NiPdSTe (P3m1) / PBE+D2 (remark: doubtful: it includes the strain energy of another functional's geometry) / formation energy: -0.16 eV/atom
HfZrW2N4 (P-3m1), 2 + 2 superlattice / GGA-PBE / formation energy: -0.77 eV/atom
ZrSnS4 (C2/m) / r2SCAN+D3(BJ) / volume: 23.1 Å³/atom
InK2O2Se2Tl (Pmm2), 1 + 1 superlattice / PBE+D3 / volume: 27.1 Å³/atom